Simulation summary

α-quartz SiO2 (P3221), Y on Si's site, charge -1 / r²SCAN (remark: such values missed their lab check) / O 1s core-electron binding energy shift ΔCEBE referenced to defect-free bulk (initial-state model, mean of 4 atoms at a distance of 2.1 Å from the defect centre) -2.42 eV / oxygen 1s initial-state core-level shift (CLS) in binding energy with respect to the pristine crystal, for the one atom with the lower value among 2 inequivalent types 3.4 Å from the center of the defect -0.77 eV / O 1s BE shift vs. defect-free bulk in the initial-state approximation (single atom 3.4 Å from the defect centre, higher-valued of 2 environments at this distance) -0.56 eV / initial-state shift in O 1s core-electron binding energy (ΔCEBE) from its perfect-crystal value, for a single atom 3.5 Å from the defect center -0.56 eV / oxygen 1s initial-state chemical shift in binding energy, referenced to the perfect lattice and averaged over the 2 atoms in the lower-valued of 2 distinct sets lying 3.6 Å from the centre of the defect -0.88 eV / O 1s BE shift vs. defect-free bulk in the initial-state approximation (single atom 3.6 Å from the defect centre, higher-valued of 2 environments at this distance) -0.80 eV
gas-phase ion-pair formation e⁻ + GeMe(NH2) → GeMe⁺ + NH2⁻ + e⁻ / ωB97M-V//ωB97X-D3(BJ) (remark: not checked against measurements) / thermodynamic threshold energy at 0 K 9.99 eV
La-substituted wurtzite Al0.67Sc0.33N (2.08% cation-site substitution), zero stress, one Al31Sc16LaN48 SQS supercell, coherent switching path through the planar layered-hexagonal structure / GGA-PBEsol (remark: the same calculation in r2SCAN+rVV10 missed its lab check; real films switch at far lower fields) / forward-switching intrinsic Ec, from the steepest gradient of the energy–polarization path 10.7 MV/cm / homogeneous-switching coercive field from the path's steepest slope, backward 11.0 MV/cm
gas-phase reaction CoCp(cod) + NH3 → Co(NH2)(cod) + CpH, cod: 1,5-cyclooctadiene / transition-state theory on r2SCAN-D4//PBE0-D3(BJ) (remark: not checked against measurements; the saddle lies below the separated products; a ground state's spin is unsure; the products need a change of spin; the barrier from the reactants' complex may be much higher) / log10 of the pseudo-first-order rate coefficient (s⁻¹) at 200 °C under 100 Pa of the co-reactant -19.3 / log10 of the pseudo-first-order rate coefficient (s⁻¹) at 300 °C under 100 Pa of the co-reactant -15.5 / log10 of the pseudo-first-order rate coefficient (s⁻¹) at 400 °C under 100 Pa of the co-reactant -12.8
Ca-doped tetragonal (P42/nmc) Hf0.5Zr0.5O2 with Ca on 6.25% of cation sites and compensating vacancies on 3.12% of O sites, epitaxial constraint: polar phase (111), biaxial strain +2%, orientation of lowest energy for this phase, 1 SQS, Hf15Zr15Ca2O62 / r2SCAN+rVV10 (remark: the tetragonal cell is distorted, and is tetragonal only on average) / ECN of O 3.4 / average bond length of O 2.151 Å
gaseous Al(vinyl)3, name: trivinylaluminium / B2GP-PLYP-D3(BJ)//ωB97X-D3(BJ) (remark: not checked against measurements; an electronic state is unsure) / VIE 9.95 eV
amorphous InGaZnO4 of low density (4.75 g/cm³), O atom (bonded to 2 Ga; to 2 Ga and 1 Zn without the defect; 2.36 Å from the defect) at an O vacancy holding one H (charge +1; as H on metal; the missing O was bonded to 1 In, 2 Ga and 1 Zn; nearest metals Ga at 1.9 Å, Ga at 2.2 Å, In at 2.3 Å, Zn at 2.5 Å and Ga at 3.0 Å) / HSE06 on r2SCAN geometries (remark: such values missed their lab check; a learned potential made the glass) / ¹⁷O QCC (C_Q) -5.98 MHz
SnPdLu (P-62m, No. 189), r2SCAN-relaxed structure / r2SCAN with spin–orbit coupling / vF (Fermi-surface average) 5.40 ×10⁵ m/s
W (Im-3m), B trapped at a vacancy, B next to 5 W / RPBE on rescaled r2SCAN geometries (remark: not checked against measurements) / interstitial B–vacancy binding energy without zero-point correction (positive = attractive) 2.61 eV / B–vacancy binding energy (relative to interstitial B, positive for attraction, with r2SCAN ZPE correction) 2.69 eV
amorphous GaZnO_x (Ga/Zn = 2/1), O atom (neighbours Ga at 1.80 Å (which has 4 O), Zn at 1.90 Å (3 O), Zn at 1.93 Å (4 O); 2.47 Å from the defect) at interstitial H (charge -1; as H on metal; nearest metals Zn at 1.6 Å, Zn at 1.7 Å, Zn at 2.4 Å, Zn at 2.8 Å and Ga at 3.5 Å) / HSE06 on r2SCAN geometries (remark: such values missed their lab check; a learned potential made the glass; usually not the lowest form at this charge; includes a lasting rearrangement of the glass) / ¹⁷O QCC (C_Q) 4.84 MHz / asymmetry parameter η of the electric field gradient tensor 0.57
aqueous cleavage of the Sn-O bond of Sn(OH)3-OGa(OH)2(H2O) (a cluster model of an oxide of In, Ga, Zn or Sn, such as IGZO or ITO) by HF2⁻, 3 added explicit waters, c(etchant) = 1 mol/L, via initial addition of the new group to the metal / ωB97M-V/SMD//B3LYP-D4 (remark: this method missed its lab check; includes the metal's uptake of water; the metal may hold too few waters; forms with a further bridge, which can be much lower, were left out) / electronic energy ΔE of the prereaction complex referenced to the free reactants -136.2 kJ/mol / electronic energy of the first saddle point (Sn–F bond formation) measured from the separated reactants -105.1 kJ/mol / relative electronic energy of the intermediate with the bond uncleaved and a new ligand other than water at the metal center (separated reactants = 0) -171.7 kJ/mol / electronic energy of the second transition state (Sn–O bond breaking) with respect to the isolated reactants -131.2 kJ/mol / Eel(product complex) − Eel(separated reactants) -181.0 kJ/mol
a-SiC:H (42 at.% H, Si40C44H60), one CO molecule, guest at the saddle point, in the migration bottleneck of one glass model, centred 1.62 Å from the nearest atom before gas insertion, tightest contact O to H 2.02 Å / r2SCAN+rVV10 (remark: the glass is a bond-switching model; for the intact gas, which may also react with the glass) / maximum guest harmonic frequency in the frozen-host approximation 2110 1/cm / harmonic vibrational frequency of the guest's 2nd highest mode with the glass atoms frozen 290 1/cm / 3rd highest harmonic vibrational wavenumber of the guest in the rigid glass 270 1/cm / guest harm. vib. freq. (4th highest, glass fixed) 200 1/cm / guest harm. vib. freq. (5th highest, glass fixed) 160 1/cm
acid ionization reaction C4H5O6⁻(aq) ⇌ H⁺(aq) + C4H4O6²⁻(aq), ligand, in any protonation state: L-tartrate / DLPNO-CCSD(T)/CBS//B3LYP-D4 plus ωB97M-V/SMD solvation with no outer waters and a literature proton hydration energy (remark: the same calculation in ωB97M-V/SMD missed its lab check; the method's mean absolute error on like measurements is 3.2 log units) / acid ionization constant (pK_a) at 25 °C 6.4
aqueous cleavage of the Ga-O bond of Ga(OH)2(H2O)-OIn(OH)2(H2O) (a cluster model of an oxide of In, Ga, Zn or Sn, such as IGZO or ITO) by HF2⁻, 3 added explicit waters, c(etchant) = 1 mol/L, via initial addition of the new group to the metal / ωB97M-V/SMD//B3LYP-D4 (remark: this method missed its lab check; includes the metal's uptake of water; the metal may hold too few waters; forms with a further bridge, which can be much lower, were left out) / electronic energy ΔE of the prereaction complex referenced to the free reactants -137.5 kJ/mol / electronic energy of the first saddle point (Ga–F bond formation) measured from the separated reactants -119.9 kJ/mol / electronic energy of the 1st intermediate (target bond intact, non-water ligand added to the metal) minus the sum of the electronic energies of the isolated reactants -123.1 kJ/mol / relative electronic energy of TS2 (Ga–F bond forming, separated reactants = 0) -119.2 kJ/mol / relative electronic energy of intermediate 2 with the bond uncleaved and a new ligand other than water at the metal center (separated reactants = 0) -138.2 kJ/mol / Eel(product complex) − Eel(separated reactants) -107.7 kJ/mol
reaction Al(acac)(CH3)* → Al(acac)* + CH3* on Al-terminated θ-CuAl2(001) precovered with 10.9 O per nm², 1.46 nm² cell, acac: acetylacetonate / rev-vdW-DF2 (remark: this method puts whole depositions too far uphill; the surface itself rearranges; the layer rearranges into a lower form than its reference; an adsorbed state may be short-lived; the layer has a lower arrangement that the search missed; may include a further rebuilding of the surface) / reaction energy relative to isolated adsorbed species, without coadsorbate interactions -0.37 eV
the reaction CH2CH* → CH2* + CH* on Si-terminated ZrSi2(021) (axes c < a < b) / harmonic transition-state theory on rev-vdW-DF2 (remark: this method missed its lab check on barriers) / decadic logarithm of the forward rate coefficient in s⁻¹ at 200 °C 3.8 / decadic logarithm of the forward rate coefficient in s⁻¹ at 300 °C 5.4 / decadic logarithm of the forward rate coefficient in s⁻¹ at 400 °C 6.5 / log10 of the reverse rate constant in s⁻¹ at 300 °C, per site at unit coverages 3.1
bare RuAl (110) substrate, C atom (bonded to 3 H and C) of intact adsorbed Pt(MeCp)Me3, at a coverage of 1.00/nm² / RPBE ΔSCF on r2SCAN+rVV10 geometries (remark: not checked against measurements; partly dissociated, with a bond stretched by over 18%; at best metastable, as a reacted form is lower) / core-level C 1s binding-energy shift (relative to C bonded to 3 H and C in gaseous Pt(MeCp)Me3, after adding the adsorbate-free surface's work function) -1.46 eV
gas-phase ion-pair formation e⁻ + Zn(NHtBu) → Zn⁺ + NHtBu⁻ + e⁻ / ωB97M-V//ωB97X-D3(BJ) (remark: not checked against measurements) / thermodynamic threshold energy at 0 K 9.43 eV
Au_6 cluster on the clean α-Al2O3(0001) surface, lowest-energy isomer identified, without surface reaction / r2SCAN+rVV10 (remark: this method missed its lab check; the flat form isn't level) / energy per atom to break the cluster up completely into isolated adatoms on the surface 1.54 eV / E_detach (one atom to an isolated adatom) 2.62 eV / energy per atom above the bulk-metal reference 1.06 eV / cohesive energy per atom of the adsorbed cluster, including its bonding to the surface, vs. free atoms (positive = bound) 2.76 eV / dissociation energy into adsorbed 4-atom and 2-atom clusters 1.81 eV / dissociation energy into adsorbed 3-atom and 3-atom clusters 2.41 eV
gas-phase reaction cyclo[C(CHCH2)CHCHCHCHCH] → cyclo[C(CHCH)CHCHCHCHCH] + H / ωB97M-V//PBE0-D3(BJ) (remark: not checked against measurements) / enthalpy of reaction at 298 K 464.6 kJ/mol
OAc-loss channel giving rearranged [Co(OAc)]⁻ in gas-phase DEA to Co(OAc)2 / B2GP-PLYP-D3(BJ)//ωB97X-D3(BJ) (remark: not checked against measurements) / thermodynamic threshold energy at 0 K 3.78 eV
Cl⁻ + GeHCl⁺ ion-pair channel of gas-phase GeHCl2 under electron impact / B2GP-PLYP-D3(BJ)//ωB97X-D3(BJ) (remark: not checked against measurements) / thermodynamic threshold energy at 0 K 8.38 eV
Re segregated at the Σ9 (221)[1-10] symmetric tilt grain boundary in bcc Mo, area per solute atom of 0.89 nm² / r²SCAN (remark: not checked against measurements) / surface segregation energy from a substitutional site in bulk Mo, solute at its most stable site on either fracture surface (negative if bound) -0.19 eV
O interstitial in amorphous In-Ga-O (In:Ga = 2:1), site hosting a peroxo group at defect charge 0, each O bound to two In (2.10, 2.12 Å for one and 2.27, 2.33 Å for the other), Fermi level at the bottom of the conduction band, with respect to 1/2 O2 / HISS (remark: a learned potential made the glass; not checked against measurements, and a related check on crystals missed; a single hole may be bound too weakly; one site in one model) / defect formation energy, q = -1 0.51 eV